{"compound": "Ba4Hf3O10", "space_group": "I4/mmm", "system": "+0.75% shear strain between [100] and [001]", "method": "DFT-LDA", "calculated min. direct gap [eV]": 3.584}
{"compound": "1T-SnSe2", "space_group": "P-3m1", "system": "+2.25% shear strain between [11-20] and [0001]", "expt.": "unstrained SnSe2 (CdI2 type, P-3m1): smallest direct gap 1.62 eV (single crystal, 300 K, forbidden direct transitions, optical absorption edge)", "method": "SCAN0", "calculated min. direct gap [eV]": 2.773}
{"compound": "Sc2InAl2N5", "space_group": "R-3m", "method": "DFT-LDA", "calculated min. direct gap [eV]": 1.579}
{"compound": "LiSrAs", "space_group": "P4/nmm", "method": "HSE06 hybrid DFT", "calculated min. direct gap [eV]": 1.477}